crystal	symmetry	case	theory	anisotropic Eliashberg Tc (r2SCAN, with any spin-orbit correction) [K]
Er3Ni2Ga4	P-6, #174	-	anisotropic Eliashberg theory in r2SCAN	0.4
Ba3Ga2Ge2	Immm, #71	-	anisotropic Eliashberg theory in r2SCAN	0.2
ordered ScSe0.75S0.25	Cmmm, #65	-	anisotropic Eliashberg theory in r2SCAN	2.2
NaZnGa	Imm2, #44	-	anisotropic Eliashberg theory in r2SCAN	0.1
Zr2ZnC	Cmcm, #63	-	anisotropic Eliashberg theory in r2SCAN	0.0
Zr3Ru	P4/mmm, #123	-	anisotropic Eliashberg theory in r2SCAN	3.0
Ag4Ga	I4/m, #87	-	anisotropic Eliashberg theory in r2SCAN	0.3
Ti6C5	C2/m	-	anisotropic Eliashberg theory in r2SCAN	0.0
β′-AgZn	Pm-3m	-	anisotropic Eliashberg theory in r2SCAN	0.2
Li10BaMg2	Fmmm	-	anisotropic Eliashberg theory in r2SCAN	0.2
Sc4TiN5	R-3m, #166	spin-orbit: if heavy	anisotropic Eliashberg theory in r2SCAN	0.5
AlTi3N4	Pm-3m	-	anisotropic Eliashberg theory in r2SCAN	13.5